{"formula": "zinc-blende indium(III) phosphide", "case": "phosphorus-site sulfur adjacent to a vacancy on the phosphorus sublattice (S_P–V_P), charge +1, spin 1/2, about C1 symmetry, nucleus: In with 3 P at 2.56 to 2.62 Å and 1 In at 3.23 Å, 4.08 Å from the atom with the most spin", "xc": "DD-PBE0 on HSE06 geometries", "remark": "this charge is never the stable one", "Voronoi spin population of the atom [electrons]": 0.123}
{"formula": "HF/H₃O⁺-mediated cleavage of the Hf–N bond in aqueous solution (oxidised hafnium nitride surface modelled as a Hf(OH)₃-NHHf(OH)₃ cluster)", "case": "3 additional explicit water molecules, 1 M preassociated etchant, incoming ligand binds to the metal first", "xc": "PBE0-D3(BJ)/SMD//B3LYP-D4", "remark": "this method missed its lab check; the change with temperature is unreliable; the metal has fewer neighbors than in many solids, so may react far more easily than its film; the metal may hold too few waters; ωB97M-V's barriers on metals are below measured ones; forms with a further bridge, which can be much lower, were left out", "decadic logarithm of the Eyring–Polanyi rate per bond in s⁻¹ at 80 °C with the pre-formed etchant complex at 1 mol dm⁻³": 3.3}